Simulation summary

compound  space group  functional  remark  energy relative to the Cmc21 structure [meV/atom]
BiPd  P63/mmc  PET-MAD-S 1.6 (machine-learned potential)  -  -37.87
Na2NiO2  Immm  r²SCAN  doubtful: it includes the strain energy of another functional's geometry  6.31
tetragonal tin monoxide  -  DFT-LDA  doubtful  -109.9